Calculated properties

At the DFT (r2SCAN) level, the recoil ejection of Br from the surface of Si(111) with singly terminated top-layer atoms (0.9 per nm² carrying Br instead of H, any others keeping H) (Br recoil perpendicular to and away from the surface, outermost site, 1 Br–Si surface bond, cell area 1.15 nm², 0 K) (remark: this method missed its lab check on differences between elements' cohesive energies) shows a frozen-atom removal energy (to take neutral Br far away with every atom frozen) of 3.69 eV.